Computed values

## Rb$_{2}$MgH$_{3}$F [Immm]
r2SCAN results
E above hull: 12 meV atom⁻¹
atomization energy per atom: 2.66 eV atom⁻¹
density: 3.00 g/cc

## intermetallic Ca$_{2}$Ni$_{7}$ [R$\bar{3}$m]
r2SCAN results
bulk modulus: 123 GPa

## barium lutetium bismuth oxide Ba$_{2}$LuBiO$_{6}$ [R$\bar{3}$]
r2SCAN results
effective mass of holes in the a–b plane: 1.5 m0
effective hole mass along the crystallographic c axis: 1.1 m0

## intermetallic Ni$_{8}$Pd$_{2}$Cu [P$\bar{1}$]
r2SCAN results
unscreened plasma frequency: 5.20 eV
Fermi-surface rms average of v$_{F}$: 3.39 ×10⁵ m/s
ρ·λ: 9.56 ×10⁻¹⁶ Ω m²
ħω_p,min: 4.93 eV
maximum plasma frequency: 5.43 eV
ρ × λ (best axis): 8.82 ×10⁻¹⁶ Ω m²